First-principles data

formula; symmetry; system; method; remark; T for full site disorder (MLIP-based CE, DFT-scaled) [K]
Hf4TaN4; I4/m; pair: Hf Ta; PET-MAD scaled to r2SCAN, in a cluster expansion on structures that the potential relaxed and DFT didn't; or higher; 4000